Sn6STe5 (P-3m1) by DFT (PBEsol) -> volume 29.7 Å³ per atom